At the r2SCAN+rVV10 with PBEsol's Born charges and ε∞ level, Ba-doped SrTiO₃ perovskite (1 Ba replacing Sr per 4 f.u.) ((001) film at 0% biaxial strain, space group Pm, pseudocubic axes a ≤ b, single domain at 0 K and fixed strain) (remark: this method missed its lab check; for one orientation of the dopants; seems to include a switch that may be irreversible; the cell is polar, so this may be a frozen ferroelectric's response; r2SCAN+rVV10 missed a lab check of how strain shifts anatase's soft mode; omits the quantum motion that keeps real SrTiO3 non-polar) shows an induced OOP polarization at 1 MV/cm (dielectrically softer sense) of 34.52 μC/cm2 and a stored energy density at an out-of-plane field of 1 MV/cm in the softer direction of 4.00 J/cm³.

According to LDA, Al-substituted rutile TiO₂ with interstitial hydrogen (8-f.u. supercell, 1 Al_Ti, 1 H_i) (single-domain (110) film at 0 K, biaxial strain of 0%, lowest-energy atomic arrangement found, space group P1, ideal rutile basis with a ≤ b, constant-strain values) (remark: the same calculation in r2SCAN+rVV10 missed its lab check; the cell is polar, so this may be a frozen ferroelectric's response; r2SCAN+rVV10 missed a lab check of how strain shifts anatase's soft mode; undoped rutile TiO2 comes out much too soft) has an induced OOP polarization at 1 MV/cm (dielectrically softer sense) of 11.76 μC/cm2 and a stored energy density at an out-of-plane field of 1 MV/cm in the softer direction of 5.15 J/cm³.

According to PBEsol, rutile TiO₂ ((101) film at +3% biaxial strain, space group P1, the ideal rutile cell's axes, single domain at 0 K and fixed strain) (remark: the same calculation in r2SCAN+rVV10 missed its lab check; the field probably drives it into or near another form; r2SCAN+rVV10 missed a lab check of how strain shifts anatase's soft mode; undoped rutile TiO2 comes out much too soft) has an induced OOP polarization at 1 MV/cm (dielectrically softer sense) of 37.29 μC/cm2 and a stored energy density at an out-of-plane field of 1 MV/cm in the softer direction of 19.99 J/cm³.

According to LDA, rutile-structured TiO₂ with 1 magnesium substituted for titanium and 1 missing oxygen atom per 8 formula units (single-domain (110) film at 0 K, biaxial strain of +2%, lowest-energy atomic arrangement found, space group P1, ideal rutile basis with a ≤ b, constant-strain values) (remark: the same calculation in r2SCAN+rVV10 missed its lab check; for one orientation of the dopants; the cell is polar, so this may be a frozen ferroelectric's response; r2SCAN+rVV10 missed a lab check of how strain shifts anatase's soft mode; undoped rutile TiO2 comes out much too soft) has an induced OOP polarization at 1 MV/cm (dielectrically softer sense) of 4.08 μC/cm2 and a stored energy density at an out-of-plane field of 1 MV/cm in the softer direction of 2.04 J/cm³.

At the PBEsol level, a rutile cell of 8 TiO₂ formula units in which 1 Al and 1 Ta occupy Ti sites (coherent (101) epitaxy on SnO₂, most stable of the configurations tested, P1, ideal rutile setting, single-domain state at 0 K, strain held fixed) (remark: the same calculation in r2SCAN+rVV10 missed its lab check; for one orientation of the dopants; the cell is polar, so this may be a frozen ferroelectric's response; r2SCAN+rVV10 missed a lab check of how strain shifts anatase's soft mode; undoped rutile TiO2 comes out much too soft) shows an induced OOP polarization at 1 MV/cm (dielectrically softer sense) of 9.99 μC/cm2 and a stored energy density at an out-of-plane field of 1 MV/cm in the softer direction of 5.05 J/cm³.

According to r2SCAN+rVV10 with PBEsol's Born charges and ε∞, rutile TiO2 with 2 Al for Ti and 1 O vacancy in 16 formula units (lowest arrangement found, (001) film at +1% biaxial strain, space group Cm, the ideal rutile cell's axes a ≤ b, single domain at 0 K and fixed strain) (remark: this method missed its lab check; the rutile cell can't hold a distortion that may lower it; functionals disagree on whether it's polar; seems to include a switch that may be irreversible; the cell is polar, so this may be a frozen ferroelectric's response; r2SCAN+rVV10 missed a lab check of how strain shifts anatase's soft mode; undoped rutile TiO2 comes out much too soft) has an induced OOP polarization at 1 MV/cm (dielectrically softer sense) of 25.35 μC/cm2 and a stored energy density at an out-of-plane field of 1 MV/cm in the softer direction of 5.93 J/cm³.

According to r2SCAN+rVV10 with PBEsol's Born charges and ε∞, Hf-doped SrTiO₃ perovskite (1 Hf replacing Ti per 4 f.u.) ((111) film at -2% biaxial strain, space group P1, pseudocubic axes a ≤ b ≤ c, single domain at 0 K and fixed strain) (remark: this method missed its lab check; for one orientation of the dopants; seems to include a switch that may be irreversible; the cell is polar, so this may be a frozen ferroelectric's response; r2SCAN+rVV10 missed a lab check of how strain shifts anatase's soft mode; omits the quantum motion that keeps real SrTiO3 non-polar) has an induced OOP polarization at 1 MV/cm (dielectrically softer sense) of 24.09 μC/cm2 and a stored energy density at an out-of-plane field of 1 MV/cm in the softer direction of 3.66 J/cm³.

According to r2SCAN+rVV10 with PBEsol's Born charges and ε∞, anatase-phase TiO₂ in which zirconium replaces 1 of the titanium atoms in 8 formula units ((101) film at +2% biaxial strain, space group P1, the ideal anatase cell's axes, single domain at 0 K and fixed strain) (remark: this method missed its lab check; the cell is polar, so this may be a frozen ferroelectric's response; r2SCAN+rVV10 missed a lab check of how strain shifts anatase's soft mode) has an induced OOP polarization at 1 MV/cm (dielectrically softer sense) of 4.76 μC/cm2 and a stored energy density at an out-of-plane field of 1 MV/cm in the softer direction of 2.36 J/cm³.

At the PBEsol level, Be-substituted rocksalt MgO (1 Be_Mg per 16-f.u. cell) ((111) film clamped to the lattice of TiN, space group Cm, pseudocubic axes a ≤ b ≤ c, single domain at 0 K and fixed strain) (remark: not checked against measurements; r2SCAN+rVV10 missed a lab check of how strain shifts anatase's soft mode; r2SCAN+rVV10 misses the rise in permittivity seen in real (Be,Mg)O films) shows an induced OOP polarization at 1 MV/cm (dielectrically softer sense) of 0.83 μC/cm2 and a stored energy density at an out-of-plane field of 1 MV/cm in the softer direction of 0.42 J/cm³.

At the r2SCAN+rVV10 with PBEsol's Born charges and ε∞ level, rutile TiO2 with 2 Al for Ti and 1 O vacancy in 8 formula units (lowest arrangement found, (110) film clamped to the lattice of SnO2, space group P1, the ideal rutile cell's axes a ≤ b, single domain at 0 K and fixed strain) (remark: this method missed its lab check; the cell is polar, so this may be a frozen ferroelectric's response; r2SCAN+rVV10 missed a lab check of how strain shifts anatase's soft mode; undoped rutile TiO2 comes out much too soft) shows an induced OOP polarization at 1 MV/cm (dielectrically softer sense) of 4.58 μC/cm2 and a stored energy density at an out-of-plane field of 1 MV/cm in the softer direction of 2.22 J/cm³.

At the PBEsol level, Zr-doped SrTiO₃ perovskite (1 Zr replacing Ti per 4 f.u.) ((001) film coherently strained to LaNiO₃, space group P4, pseudocubic axes a ≤ b, single domain, 0 K, constant strain) (remark: the same calculation in r2SCAN+rVV10 missed its lab check; for one orientation of the dopants; the cell is polar, so this may be a frozen ferroelectric's response; r2SCAN+rVV10 missed a lab check of how strain shifts anatase's soft mode; omits the quantum motion that keeps real SrTiO3 non-polar) shows an induced OOP polarization at 1 MV/cm (dielectrically softer sense) of 4.10 μC/cm2 and a stored energy density at an out-of-plane field of 1 MV/cm in the softer direction of 2.07 J/cm³.

At the r2SCAN+rVV10 with PBEsol's Born charges and ε∞ level, perovskite-type SrTiO₃ ((001) film clamped to the lattice of SrVO3, space group I4cm, pseudocubic axes a ≤ b, single domain at 0 K and fixed strain) (remark: this method missed its lab check; the cell is polar, so this may be a frozen ferroelectric's response; r2SCAN+rVV10 missed a lab check of how strain shifts anatase's soft mode; omits the quantum motion that keeps real SrTiO3 non-polar) shows an induced OOP polarization at 1 MV/cm (dielectrically softer sense) of 6.47 μC/cm2 and a stored energy density at an out-of-plane field of 1 MV/cm in the softer direction of 3.59 J/cm³.

At the LDA level, rutile-structured TiO₂ with 2 yttrium substituted for titanium and 1 missing oxygen atom per 8 formula units (coherent (101) epitaxy on RuO₂, most stable of the configurations tested, P1, ideal rutile setting, single-domain state at 0 K, strain held fixed) (remark: the same calculation in r2SCAN+rVV10 missed its lab check; the rutile cell is partly reconstructed; the cell is polar, so this may be a frozen ferroelectric's response; r2SCAN+rVV10 missed a lab check of how strain shifts anatase's soft mode; undoped rutile TiO2 comes out much too soft) shows an induced OOP polarization at 1 MV/cm (dielectrically softer sense) of 3.86 μC/cm2 and a stored energy density at an out-of-plane field of 1 MV/cm in the softer direction of 1.94 J/cm³.

According to PBEsol, anatase TiO2 with 1 Si for Ti in 8 formula units ((101) film at 0% biaxial strain, space group P-42m, the ideal anatase cell's axes, single domain at 0 K and fixed strain) (remark: the same calculation in r2SCAN+rVV10 missed its lab check; r2SCAN+rVV10 missed a lab check of how strain shifts anatase's soft mode) has an induced OOP polarization at 1 MV/cm (dielectrically softer sense) of 3.72 μC/cm2 and a stored energy density at an out-of-plane field of 1 MV/cm in the softer direction of 1.85 J/cm³.

According to PBEsol, rutile TiO2 with 1 Sn for Ti in 8 formula units ((101) film clamped to the lattice of RuO2, space group P1, the ideal rutile cell's axes, single domain at 0 K and fixed strain) (remark: the same calculation in r2SCAN+rVV10 missed its lab check; functionals disagree on whether it's polar; for one orientation of the dopants; seems to include a switch that may be irreversible; the cell is polar, so this may be a frozen ferroelectric's response; r2SCAN+rVV10 missed a lab check of how strain shifts anatase's soft mode; undoped rutile TiO2 comes out much too soft) has an induced OOP polarization at 1 MV/cm (dielectrically softer sense) of 30.34 μC/cm2 and a stored energy density at an out-of-plane field of 1 MV/cm in the softer direction of 6.08 J/cm³.

According to PBEsol, perovskite-type NaTaO₃ ((001) film at +3% biaxial strain, space group Cc, pseudocubic axes a ≤ b, single domain at 0 K and fixed strain) (remark: the same calculation in r2SCAN+rVV10 missed its lab check; the cell is polar, so this may be a frozen ferroelectric's response; r2SCAN+rVV10 missed a lab check of how strain shifts anatase's soft mode; the soft mode is very sensitive to the pseudopotentials) has an induced OOP polarization at 1 MV/cm (dielectrically softer sense) of 5.27 μC/cm2 and a stored energy density at an out-of-plane field of 1 MV/cm in the softer direction of 2.58 J/cm³.